According to transition-state theory with Eckart tunneling on ωB97M-V//ωB97X-D3(BJ), the reaction of W(CH₃)₆ with HBr to form W(CH₃)₅Br and CH₄ in the gas phase (remark: this method missed its lab check on rates) has a log10 k_HPL at 100 °C (k in cm³/molecule/s) of -19.3, a log10 k_HPL at 200 °C (k in cm³/molecule/s) of -18.3, a log10 k_HPL at 300 °C (k in cm³/molecule/s) of -17.5 and a log10 k_HPL at 400 °C (k in cm³/molecule/s) of -17.0.
At the transition-state theory with Eckart tunneling on ωB97M-V//ωB97X-D3(BJ) level, the gas-phase protolysis SiCl(CH3)3 + CH3C(O)OH → SiCl(CH3)2(OC(CH3)(O)) + CH4 (remark: this method missed its lab check on rates) shows a log10 k_HPL at 100 °C (k in cm³/molecule/s) of -35.6, a log10 k_HPL at 200 °C (k in cm³/molecule/s) of -31.4, a log10 k_HPL at 300 °C (k in cm³/molecule/s) of -28.7 and a log10 k_HPL at 400 °C (k in cm³/molecule/s) of -26.7.
According to transition-state theory with Eckart tunneling on ωB97M-V//ωB97X-D3(BJ), the gas-phase abstraction Ru(acac)2(CO)2 + OH → Ru(CH3C(O)CHC(CH2)O)(acac)(CO)2 + H2O (acac: acetylacetonate) (remark: not checked against measurements; overstated, as the saddle lies below the reactants) has a log10 k_HPL at 100 °C (k in cm³/molecule/s) of -12.8, a log10 k_HPL at 200 °C (k in cm³/molecule/s) of -12.9, a log10 k_HPL at 300 °C (k in cm³/molecule/s) of -13.0 and a log10 k_HPL at 400 °C (k in cm³/molecule/s) of -13.0.
At the transition-state theory with Eckart tunneling on r2SCAN-D4//ωB97X-D3(BJ) level, the gas-phase ligand exchange Hf(N(CH3)2)3Cp + BH3 → HfH(N(CH3)2)2Cp + BH2N(CH3)2 (remark: not checked against measurements; in ωB97M-V at 300 °C it's limited by collisions, so only an upper bound; overstated, as the saddle lies below the reactants) shows a log10 k_HPL at 100 °C (k in cm³/molecule/s) of -9.2, a log10 k_HPL at 200 °C (k in cm³/molecule/s) of -9.2, a log10 k_HPL at 300 °C (k in cm³/molecule/s) of -9.1 and a log10 k_HPL at 400 °C (k in cm³/molecule/s) of -9.1.